formula, symmetry, system, theory, remark, result, measured
TiSiC2, #186, at 8 GPa, PBEsol, -, average volume per atom 11 Å³ per atom, -
IrNi2Cu2, #166, -, WC, doubtful: it includes the strain energy of another functional's geometry, E_form 0.0 eV per atom, -
Li3LaPBi, #156, -, GW (G0W0 from PBE), -, calculated min. direct gap 1.298 eV, -
Cs2PdF6, #225, -, PBEsol, -, calculated band gap Eg 2.3 eV, -
rutile MgF2, P42/mnm, -1.5% biaxial strain in the (001) plane, HSE06@PBE, -, calculated band gap Eg 9.2 eV, unstrained MgF2 (P42/mnm): band gap 12.2 eV
Lu2Ge2O5, #164, -, HSE06@PBE, -, calculated band gap Eg 1.6 eV, -
Sc4InN5, I4/mmm, +1% uniaxial strain along [110], PBEsol, -, average volume per atom 12 Å³ per atom, -
CdZnO2, #156, -, MACE-MPA-0 (machine-learned potential), -, Hill-averaged shear modulus GH 25.48 GPa; Young's modulus (Voigt–Reuss–Hill average) 70.78 GPa; elastic stiffness coefficient c11 139.3 GPa; elastic stiffness coefficient c12 83.25 GPa; elastic stiffness coefficient c13 85.24 GPa; elastic stiffness coefficient c33 178.7 GPa, -
SrCaMn2Bi4, #99, +2.4% uniaxial strain along [100], PBE, not the ground state; doubtful, N(E) within ~0.2 eV of EF 0.687 states/eV per atom, -
ScBi2GaO6, #146, -, RPBE, -, electron band mass 0.62 m_0, -
CrSi2, P6422, at 3 GPa, PBE, -, calculated band gap Eg 0.4 eV, "CrSi2 (P6222) at ambient pressure: band gap 0.34 eV (300 K, bulk sample)"
Sc2InN3, #71, "+2.4% biaxial strain in the (001) plane, other dimensions held", LDA, -, calculated min. direct gap 1.648 eV, -